Simulation summary

r2SCAN molecular dynamics predicts that a knocked-on tellurium atom in Sb₂Te₃ (tetradymite, 140-atom cell, T = 0 K, lattice relaxed with r2SCAN+rVV10, knock-on atom with 6 Sb neighbours, direction about 3° from pointing straight at one of them, 3° from pointing straight at a bonded neighbour, 132° to the c axis, 0.2 Å miss distance from the Sb atom 3.2 Å ahead, one MD trajectory, recoil energy 9.09 eV) has a total number of atoms left in interstitial, off-lattice or antisite positions of 1, a like-atom replacement count of 0.00 and a final PKA distance d_final from its starting site of 0.1 Å. r2SCAN molecular dynamics gives a knocked-on aluminum atom in Al₂O₃ (α-Al2O3 structure type, 6 coordinating O atoms, supercell of 190 atoms at 0 K, launched along [0.22 -0.47 0.25 1] with 39.1 eV of kinetic energy, 41° from the vector to a coordinating atom, Al atom 2.6 Å ahead lying 0.7 Å off the recoil line, individual trajectory) a total number of atoms left in interstitial, off-lattice or antisite positions of 2, a like-atom replacement count of 0.00 and a final PKA distance d_final from its starting site of 0.2 Å.